Computed values

| crystal | space group | method | remark | energy relative to the composition-weighted average of NbMoS3Se and NbWS3Se in their Cm forms [meV atom⁻¹] |
|---|---|---|---|---|
| ordered NbMo0.5W0.5S3Se | P1 | r2SCAN-L | doubtful: it includes the strain energy of another functional's geometry | -1.288 |